First-principles data

Compound, Case, Method, Remark, "Segregation energy E_seg, referenced to the lowest-energy site in bulk Ir (negative means segregation is favorable) [eV]"
fcc Ir asymmetric Σ75 grain boundary (3 -4 0)/(2 -11 10) (52.2°) with interstitial C, "site ranked 19 of 160 from the most stable by a learned potential, 0.9 solute atoms per nm²", RPBE, not checked against measurements, -1.22